Calculated properties

We ran HISS on the C(Si)–C(Si) pair in beta-silicon nitride (No. 176) (N↑ − N↓ equivalent to 0 μB at q = 0 and 1 μB at q = -1, higher-lying local minimum at q = -1) (remark: one charge is never the lowest (negative U); the pair isn't bound at some charges; this method missed its lab check) and found that its (0/1-) thermodynamic transition level above the valence band edge is 4.22 eV and its (0/1-) thermodynamic transition level below the conduction band edge is 2.40 eV.
We ran transition-state theory on r2SCAN+rVV10 on one Cl2 molecule in amorphous SiO2 with one OH group to six Si (modelled as Si36O75H6) (at one cell's bottleneck, centred 0.73 Å from the nearest atom of the undisturbed glass, closest contact Cl to H 2.31 Å) (remark: not checked against measurements; the glass is a bond-switching model; may hold only below about 10^3 Pa; uncertain by an order of magnitude or more; a real film may be far more permeable) and found that its log10 of that cell's dilute-gas permeability in mol/(m s Pa) at 25 °C is -31.7.
We ran HSE06 on interstitial H in diamond-cubic Ge (Fd-3m) (at the measured lattice, charge 0, spin 1/2, about D3d symmetry, nucleus: Ge with 4 Ge at 2.45 Å, 9.24 Å from the atom with the most spin, mean of 6 alike) (remark: this charge is never the stable one; probably depends on the cell's size; the isotropic part lacks core polarization) and found that its a_iso(⁷³Ge) is -3.20 MHz and its anisotropic ⁷³Ge hyperfine coupling constant b (A∥ = a + 2b) is -0.02 MHz.
We ran r2SCAN-D4/SMD//B3LYP-D4 on acid hydrolysis of the Mo–O bond in the MoO3 cluster model MoO2(OH)-OMoO2OH by aqueous H3O⁺ (with 4 extra water molecules treated explicitly, 1 mol L⁻¹ etchant, via hydrolysis) (remark: this method missed its lab check; the change with temperature is unreliable; the metal has fewer neighbors than in many solids, so may react far more easily than its film; the metal may hold too few waters; ωB97M-V's barriers on metals are below measured ones; forms with a further bridge, which can be much lower, were left out) and found that its log10(k_Eyring/s⁻¹) per bond at 80 °C with 1 mol/L etchant is 3.9 and its log10(k_Eyring/s⁻¹) per bond at 160 °C with 1 mol/L etchant is 3.6.
When the band of the bend of OH bonded to Si (mixed with the Si-O stretch of OH bonded to Si; 3 modes per cell) at the reacting site after the step O-HfCl3* + O → O-HfOCl2* + Cl (earlier: HfCl4 binds at O-H and loses Cl as HCl) on α-cristobalite SiO2(101) surface with 4.9 single silanol groups per nm² (1.6 nm² supercell) is calculated with r2SCAN+rVV10 (remark: such values missed their lab check in r2SCAN+rVV10; the product may have lower forms), the ν̃_harm of the band's lowest-wavenumber component is 871 1/cm and the upper end of the band's harmonic frequency range is 920 1/cm.
We ran HISS + transition-state theory with r2SCAN prefactors on interstitial H in amorphous In-Ga-Zn oxide (In:Ga:Zn = 1:2:1) (171-atom sample no. 8) (remark: a learned potential made the glass; the activation energy is too high, to judge by measurements) and found that its activation energy of the defect diffusion coefficient, charge +1, 100–400 °C is 1.52 eV and its lg(D0 / cm² s⁻¹), charge state +1, Arrhenius fit over 100–400 °C is -1.1.
We ran RPBE on r2SCAN+rVV10 geometries on an orthorhombic (Pca2_1) HfO2(001) ferroelectric capacitor with Mo(110) electrodes at zero bias (8 cation planes thick, bcc Mo strained to fit the film, abrupt single-domain model, polarization counted from cubic fluorite, with 1/2 O added for each outermost cation at its top interface, polarized away from the top interface) (remark: not checked against measurements; includes any change in the interface's reconstruction) and found that its formation energy of the O-rich interface from the stoichiometric one, referenced to O2 at 0 K without correction is -3.51 eV per O added.
When an O atom (bonded to 4 Zn; 3.89 Å from the defect) at interstitial H (charge -1; as H on metal; nearest metals Zn at 1.8 Å, Ga at 1.8 Å, Zn at 2.2 Å, Zn at 2.5 Å and Zn at 2.7 Å) in amorphous InGaZnO_x (In/Ga/Zn molar ratio 1/1/4) is calculated with HSE06 on r2SCAN geometries (remark: such values missed their lab check; a learned potential made the glass; usually not the lowest form at this charge), the nuclear quadrupole coupling constant C_Q of ¹⁷O is 2.64 MHz.